DFT results

amorphous InGaZnO₄, O atom (neighbours Zn at 1.91 Å (which has 4 O), Zn at 2.06 Å (5 O), In at 2.15 Å (5 O), In at 2.35 Å (6 O); 1.79 Å from the defect) at an O vacancy (charge +2; the missing O was bonded to 1 In, 1 Ga and 1 Zn; nearest metals In at 2.1 Å, Ga at 2.3 Å, Zn at 2.4 Å, In at 3.0 Å and In at 3.4 Å) by r2SCAN with half a core hole (remark: such values missed their lab check; a learned potential made the glass) => O K-edge NEXAFS onset shift referenced to the same atom without the defect -0.25 eV, O K-edge absorption centroid shift relative to the same atom without the defect -0.36 eV